Calculated properties

[r2SCAN+rVV10] bare GaAs (110) substrate, O atom (bonded to O, and to 2 Ga of the surface) of intact adsorbed O2, areal coverage of 0.74 per square nanometer (remark: a bond of the surface opens): d_O-O = 1.50 angstrom, shortest adsorbate–surface O–Ga distance = 1.91 angstrom, distance from O to the farthest surface Ga atom bonded to it = 2.15 angstrom, vertical distance above the highest heavy atom of the adsorbate-free surface = -1.1 angstrom
[PBEsol at r2SCAN's lattice] bixbyite In2O3 (Ia-3), W on In's site next to interstitial O, charge +3, C1 symmetry: d(O–O) at the defect = 1.455 angstrom